Bi4Sb2Te9, Ti substituting for Sb in a sheet, 1 in 4 by DFT (PBEsol) (remark: doubtful) → work function φ 4.26 eV